When tetragonal In₂CO (space group P4/mmm) (+2% equibiaxial strain in (001)) is calculated with MACE-MPA-0 (machine-learned potential), the energy relative to the unstrained cell is 5.694 meV/atom and the mean in-plane stress, positive in tension is 3.203 GPa.
We ran WC on BaSrHfTiO6 (space group F-43m) (-1.5% biaxial strain in the (001) plane) and found that its energy relative to the unstrained cell is 7.806 meV/atom and its mean in-plane stress, positive in tension is -6.268 GPa.
We ran PET-OMAD-S (machine-learned potential) on B2 ScAl (space group Pm-3m) (+1.5% biaxial strain in the (111) plane) and found that its energy relative to the unstrained cell is 5.121 meV/atom and its mean in-plane stress, positive in tension is 2.847 GPa.
When In2TeS (space group Fmmm) (-0.8% biaxial strain in the (001) plane) is calculated with PBEsol, the energy relative to the unstrained cell is 1.045 meV/atom and the mean in-plane stress, positive in tension is -0.555 GPa.
We ran r²SCAN on monoclinic SnSiGe (space group Cm) (+1.6% equibiaxial strain in (100)) and found that its energy relative to the unstrained cell is 5.939 meV/atom and its mean in-plane stress, positive in tension is 2.283 GPa.
We ran LDA on CdI2-type HfS₂ (-1% axial strain in the [11-20] direction) and found that its energy relative to the unstrained cell is 1.183 meV/atom and its uniaxial stress, positive in tension is -1.504 GPa.
We ran PBE+D3(BJ) on monoclinic W₂MoS₃Se₃ (space group Cm) (+1.5% biaxial strain in (001), no Poisson relaxation) and found that its energy relative to the unstrained cell is 6.312 meV/atom and its mean in-plane stress, positive in tension is 3.736 GPa.
We ran PET-OMat-S+D3(BJ) (machine-learned potential) on W3MoS8 (space group Pmm2) (-1% biaxial strain in the (010) plane) and found that its energy relative to the unstrained cell is 2.945 meV/atom and its mean in-plane stress, positive in tension is -2.741 GPa.
We ran PET-MAD-S 1.6 (machine-learned potential) on ZrTaNb2N4 (space group P-6m2) (+3% uniaxial strain along [0001], other dimensions held) and found that its energy relative to the unstrained cell is 16.16 meV/atom and its uniaxial stress, positive in tension is 15.77 GPa.
We ran SevenNet-l3i5 (machine-learned potential) on antiperovskite Ca₃SnO (space group Pm-3m) (strained +2.4% in shear between [001] and [110]) and found that its energy relative to the unstrained cell is 1.456 meV/atom and its shear stress is 0.854 GPa.
When Y3Sc2InN6 (space group P3m1) (+1% biaxial strain in the (0001) plane, other dimensions held) is calculated with PET-MAD-S 1.6 (machine-learned potential), the energy relative to the unstrained cell is 3.358 meV/atom and the mean in-plane stress, positive in tension is 3.999 GPa.
We ran PET-OMat-S (machine-learned potential) on an ultrathin sheet of TaS₂ (+1% in-plane biaxial strain) and found that its energy relative to the unstrained cell is 2.815 meV/atom and its mean in-plane stress, positive in tension is 1.383 N/m.
When tetragonal InGaPAs (space group P-4m2) (+1.5% equibiaxial strain in (001)) is calculated with GFN1-xTB (tight binding), the energy relative to the unstrained cell is 2.628 meV/atom and the mean in-plane stress, positive in tension is 1.130 GPa.
We ran PET-OMat-S (machine-learned potential) on tetragonal Mn₂ZnAl (space group P4/mmm) (strained +1.5% in shear between [110] and [001]) and found that its energy relative to the unstrained cell is 0.968 meV/atom and its shear stress is 1.573 GPa.
We ran rigid-ion Morse (force field) on Mg4ZnO5 (space group R-3m) (-1.5% uniaxial strain along [0001], other dimensions held) and found that its energy relative to the unstrained cell is 2.111 meV/atom and its uniaxial stress, positive in tension is -4.839 GPa.
When orthorhombic InPO₄ (space group Pnma) (uniaxially strained by +2.4% along [010], zero transverse strain) is calculated with LDA, the energy relative to the unstrained cell is 3.725 meV/atom and the uniaxial stress, positive in tension is 4.047 GPa.
When orthorhombic TiSi₂O₆ (space group C222) (-0.75% equibiaxial strain in (001)) is calculated with MACE-MPA-0 (machine-learned potential), the energy relative to the unstrained cell is 0.587 meV/atom and the mean in-plane stress, positive in tension is -0.781 GPa.
We ran PET-OMat-S (machine-learned potential) on monoclinic EuGa₂S₂Se₂ (space group Pm) (-1.5% equibiaxial strain in (001)) and found that its energy relative to the unstrained cell is 2.245 meV/atom and its mean in-plane stress, positive in tension is -0.974 GPa.
When MnP-type PdSn (-1% equibiaxial strain in (100)) is calculated with PBEsol (remark: doubtful), the energy relative to the unstrained cell is 1.419 meV/atom.
When rhombohedral LaYAl₂O₆ (space group R32) (uniaxially strained by +1% along [0001], zero transverse strain) is calculated with SevenNet-l3i5+D3(BJ) (machine-learned potential), the energy relative to the unstrained cell is 1.173 meV/atom and the uniaxial stress, positive in tension is 3.508 GPa.
We ran PET-OMat-S+D3(BJ) (machine-learned potential) on tetragonal ordered Ba₀.₈Ca₀.₂O (space group I4/mmm) (-0.8% equibiaxial strain in (100)) and found that its energy relative to the unstrained cell is 1.017 meV/atom and its mean in-plane stress, positive in tension is -1.033 GPa.
When orthorhombic Zr₃Ge₃N₈ (space group Imm2) (+2% axial strain in the [001] direction) is calculated with MACE-MPA-0 (machine-learned potential), the energy relative to the unstrained cell is 1.519 meV/atom and the uniaxial stress, positive in tension is 1.748 GPa.
When tetragonal In₅AlN₆ (space group P-4m2) (+2.25% equibiaxial strain in (001)) is calculated with LDA, the energy relative to the unstrained cell is 6.090 meV/atom and the mean in-plane stress, positive in tension is 2.971 GPa.
We ran r²SCAN on rhombohedral Li₂NiMn₃O₈ (space group R-3m) (-0.5% equibiaxial strain in (0001)) (remark: not the ground state; doubtful: it includes the strain energy of another functional's geometry) and found that its energy relative to the unstrained cell is -1.445 meV/atom.
We ran PBEsol on Pb2AsTaO6 (space group Amm2) (+2% uniaxial strain along [001], other dimensions held) and found that its energy relative to the unstrained cell is 0.829 meV/atom and its uniaxial stress, positive in tension is 1.253 GPa.
We ran PBEsol on hexagonal ZrSiC₂ (space group P6₃mc) (+1% equibiaxial strain in (0001)) and found that its energy relative to the unstrained cell is 2.556 meV/atom and its mean in-plane stress, positive in tension is 3.124 GPa.
We ran CHGNet 0.3.0+D3(BJ) (machine-learned potential) on tetragonal TiGeO₄ (space group P-42₁m) (-1.5% equibiaxial strain in (001)) and found that its energy relative to the unstrained cell is 4.390 meV/atom and its mean in-plane stress, positive in tension is -4.906 GPa.
We ran MACE-MPA-0 (machine-learned potential) on monoclinic ordered In₀.₇₅Al₀.₂₅N (space group Pc) (+1% equibiaxial strain in (001)) and found that its energy relative to the unstrained cell is 2.115 meV/atom and its mean in-plane stress, positive in tension is 2.312 GPa.
We ran PET-OMat-S (machine-learned potential) on cubic V₆SnSb (space group Pm-3) (-2% equibiaxial strain in (110)) and found that its energy relative to the unstrained cell is 8.361 meV/atom and its mean in-plane stress, positive in tension is -4.631 GPa.
When monoclinic HgZnSeTe (space group P2) (-3% equibiaxial strain in (001)) is calculated with PBEsol, the energy relative to the unstrained cell is 9.905 meV/atom and the mean in-plane stress, positive in tension is -2.116 GPa.
When tetragonal PbTiO₃ (uniaxially strained by +1.6% along [001], zero transverse strain) is calculated with PBE, the energy relative to the unstrained cell is 0.214 meV/atom and the uniaxial stress, positive in tension is 0.712 GPa.
We ran PBEsol on B1 NaBr (+3% equibiaxial strain in (001)) and found that its energy relative to the unstrained cell is 6.554 meV/atom and its mean in-plane stress, positive in tension is 1.236 GPa.